DFT results

Q: What does PBEsol on HSE06 geometries give for a substitutional Nb impurity at the Hf site adjacent to the F interstitial in monoclinic hafnium dioxide (charge -2, spin 1, about C1 symmetry, nucleus: Hf with 7 O at 2.01 to 2.27 Å, 3.37 Å from the atom with the most spin)?
A: The site spin magnetisation (Voronoi-cell integration) is 0.012 electrons.